DFT results

We ran r2SCAN meta-GGA on the bound B–vacancy pair, with the vacancy on the N site, in NV₂ (P3̄1m, #162) (energetically preferred N site, 6 V in the coordination shell of B) (remark: not checked against measurements; the lowest interstitial has a host atom off its site, which may take a high barrier to reach; in the undisturbed crystal it would dissolve less, bind to vacancies more strongly and perhaps move faster) and found that its interstitial B–vacancy binding energy without zero-point correction (positive = attractive) is 2.09 eV and its ZPE-corrected binding energy of interstitial boron to the vacancy (positive for attraction) is 2.09 eV.